rocksalt YN, under biaxial strain of -0.5% in the (111) plane
functional: WC
strain energy Es: 0.908 meV atom⁻¹
mean biaxial stress (tension positive): -1.955 GPa

kesterite-type Cu2ZnSnS4, -3.6% axial strain along [110] at fixed cross-section
functional: MACE-MPA-0+D3(BJ) (machine-learned potential)
strain energy Es: 9.761 meV atom⁻¹
applied uniaxial stress (σ > 0 for tension): -4.516 GPa

GaAl3As4 [R3m], -1% biaxial strain in the (0001) plane
functional: CHGNet 0.3.0 (machine-learned potential)
strain energy Es: 0.785 meV atom⁻¹
mean biaxial stress (tension positive): -0.598 GPa

Nb5Pb [Cmmm, No. 65], biaxially strained by +1% in the (010) plane, cell otherwise fixed
functional: MACE-MPA-0 (machine-learned potential)
strain energy Es: 4.586 meV atom⁻¹
mean biaxial stress (tension positive): 3.757 GPa

SC16 GaAs, under biaxial strain of +0.8% in the (001) plane
functional: PET-OMat-S (machine-learned potential)
strain energy Es: 1.027 meV atom⁻¹
mean biaxial stress (tension positive): 0.924 GPa

KBe2BO3F2 [R-3c, No. 167], +2.25% shear, axes [11-20] and [0001]
functional: DFT (r2SCAN)
strain energy Es: 0.419 meV atom⁻¹
shear stress: 0.513 GPa

BeSn2ZnTe4 [C2/m, No. 12], under biaxial strain of -3% in the (001) plane
functional: MACE-MPA-0 (machine-learned potential)
strain energy Es: 9.707 meV atom⁻¹
mean biaxial stress (tension positive): -1.591 GPa

NaAu3ZrTe4 [P-42m], -3.6% biaxial strain in the (100) plane, other dimensions held
functional: r2SCAN+SOC
strain energy Es: 27.86 meV atom⁻¹
mean biaxial stress (tension positive): -4.517 GPa

ZrNbSi2Bi2 [P4mm, No. 99], ε_[001] = -1.2%, uniaxial
functional: DFT (r2SCAN)
strain energy Es: 1.204 meV atom⁻¹
applied uniaxial stress (σ > 0 for tension): -1.557 GPa

Pt7Al [Fm-3m], +1% uniaxial strain along [111]
functional: GFN1-xTB (tight binding)
strain energy Es: 0.150 meV atom⁻¹
applied uniaxial stress (σ > 0 for tension): 0.474 GPa

Ba3SrCu4O8 [Cm], +3% biaxial strain in the (010) plane
functional: MACE-MPA-0 (machine-learned potential)
strain energy Es: 13.88 meV atom⁻¹
mean biaxial stress (tension positive): 4.232 GPa

Sc3TiSn2N2 [P3m1, No. 156], biaxially strained by +1.6% in the (0001) plane, cell otherwise fixed
functional: SevenNet-l3i5 (machine-learned potential)
strain energy Es: 7.332 meV atom⁻¹
mean biaxial stress (tension positive): 4.304 GPa